First-principles data

| Crystal | Space group | System | Theory | Electron effective mass m* [mₑ] |
|---|---|---|---|---|
| CdZnSiO4 | Pmc21, no. 26 | - | DFT (PBEsol) | 0.23 |
| GaAlO3 | Pmn21, no. 31 | (001)-plane biaxial strain: -1% | DFT (PBE) | 0.38 |
| Zr3Ge3N8 | C2, no. 5 | (100)-plane biaxial strain: -1% | DFT (r2SCAN) | 0.72 |
| CuCrO2 | C2/m, no. 12 | - | DFT (PBEsol) | 0.90 |